Computed values

vdW-DF2 predicts that an As_Sb center in LaAuSb in P6_3/mmc, hexagonal (1/12 substitution) (remark: doubtful: it includes the strain energy of another functional's geometry) has an energy of substitution of -0.08 eV.

DFT (PBEsol) gives a Ti_As center in enargite Cu3AsS4 (1/4 substitution) an energy of substitution of -3.23 eV.

HSE06 hybrid DFT predicts that a Ga_Cd center in CdHg3STe3 in R3m, rhombohedral (1/4 substitution) (remark: doubtful: it includes the strain energy of another functional's geometry) has an energy of substitution of 0.80 eV.

DFT (PBEsol) gives a Ga_Ge center in Ti3Ge in Pm-3n, cubic (1/8 substitution) an energy of substitution of 0.51 eV.

r2SCAN meta-GGA gives a Pt_Al center in zinc-blende AlSb (1/27 substitution) (remark: doubtful) an energy of substitution of 1.34 eV.

r2SCAN meta-GGA gives a Ti_Sb center in SbFeO2F2 in C2/c, monoclinic (1/6 substitution) an energy of substitution of -3.60 eV.

HSE06 hybrid DFT predicts that a Bi_Zn center in Tl2ZnSnSe4 in I-42m, tetragonal (1/4 substitution) (remark: doubtful: it includes the strain energy of another functional's geometry) has an energy of substitution of 2.30 eV.

DFT (PBEsol) predicts that a Ni_Pt center in Pt2Si3 in P6_3/mmc, hexagonal (1/16 substitution) has an energy of substitution of 0.33 eV.